Simulation summary

## monoclinic zirconium oxide, O-site C (CO), charge +2, spin 1, on the O site with 3 Zr at a mean 2.09 Å, about C1 symmetry, nucleus: Zr with 6 O at 2.03 to 2.19 Å and 1 C at 2.40 Å, 2.4 Å from the atom with the most spin
PBEsol on HSE06 geometries results
remark: this charge is never the stable one; the ground state is unsure; the isotropic part lacks core polarization
⁹¹Zr anisotropic hyperfine coupling constant b (A∥ = a + 2b): -5.52 MHz

## HfZrO4 (hafnium zirconate) in No. 7, Hf-site Fe (FeHf), polar orthorhombic phase, Hf and Zr in alternate (001) planes, charge -1, spin 5/2, about C1 symmetry, nucleus: Zr with 7 O at 2.02 to 2.29 Å, 3.59 Å from the atom with the most spin
PBEsol on HSE06 geometries results
remark: hardly checked against measurements for such a metal; the isotropic part lacks core polarization
⁹¹Zr anisotropic hyperfine coupling constant b (A∥ = a + 2b): -0.39 MHz